| compound | system | theory | remark | transition-state Bader charge of the reacting Hf atom [e] | transition-state Bader charge of the reacting H atom [e] |
|---|---|---|---|---|---|
| amorphous HfO2 with 6.7 OH per nm² | reaction C3H9OSi* + H2O → C3H10OSi + OH* at a full inhibitor layer of hexamethyldisilazane (bound by SiMe3(NHSiMe3) + H* → SiC3H9* + SiC3H11N; 2.5 per nm²), 1.19 nm² cell | r2SCAN+rVV10 | one patch of a glass that a learned potential made | 2.76 | 0.64 |